Computed values

Q: What does r²SCAN give for the Ti-Ni-Zn compound TiNi4Zn3 [Pmma, No. 51]?
A: The interband ε2 (0.5 eV) is 63, the interband ε2 (0.75 eV) is 68, the interband ε2 (1 eV) is 40, the interband ε2 (1.25 eV) is 27, the interband ε2 (1.5 eV) is 24 and the interband ε2 (2 eV) is 24.

Task: estimate the r²SCAN+rVV10 shifted to the HSE06 gap result for C8H7BrO3 [C2/c].
Answer: onset of direct absorption at 1 per μm 3.71 eV, computed onset above band gap 0.02 eV, onset of direct absorption at 10 per μm 3.81 eV, direct absorption at 589 nm 0.00 per μm and efficiency of an ideal solar cell 0.5 μm thick by direct absorption 0.5 %

Q: What does r²SCAN+rVV10 give for thallium tantalum selenide (TlTaSe3) [Pnma, No. 62]?
A: The mean Bader basin volume (Tl) is 27.3 Å³, the mean Bader basin volume (Ta) is 13.6 Å³ and the mean Bader basin volume (Se) is 29.2 Å³.

Q: What does r²SCAN give for zirconium cobalt selenide (Zr6CoSe2) [P-62m, No. 189]?
A: The electrons per atom (filled shells, Zr 4d) is 3.2, the band centre from the Fermi level (filled shells, Zr 4d) is -1.89 eV, the electrons per atom (filled shells, Co 3d) is 7.8, the band centre from the Fermi level (filled shells, Co 3d) is -2.05 eV, the electrons per atom (filled shells, Se 4p) is 4.4 and the band centre from the Fermi level (filled shells, Se 4p) is -5.62 eV.

Q: What does r²SCAN+U give for barium cobalt titanium oxide (Ba4CoTi2O10) [Cmce, No. 64]?
A: The computed least direct gap is 1.98 eV.

Q: What does r²SCAN+rVV10 give for aluminum chloride (AlCl3) [C2/m, No. 12]?
A: The elastic constant (C46) is -1.6 GPa.

Task: estimate the r²SCAN result for lithium praseodymium oxide (LiPrO2) [P21/c, No. 14].
Answer: elastic constant (C11) 211 GPa, elastic constant (C12) 89.1 GPa, elastic constant (C13) 45.9 GPa, elastic constant (C22) 260 GPa, elastic constant (C23) 84.4 GPa and elastic constant (C33) 153 GPa

Task: estimate the r²SCAN result for RbZn4SbO7 [P63mc, No. 186].
Answer: electrons per atom (filled shells, Rb 4p) 6.0, band centre from the valence band top (filled shells, Rb 4p) -8.86 eV, electrons per atom (filled shells, Zn 3d) 9.9, band centre from the valence band top (filled shells, Zn 3d) -4.40 eV, electrons per atom (filled shells, Sb 5s) 0.7 and band centre from the valence band top (filled shells, Sb 5s) -8.28 eV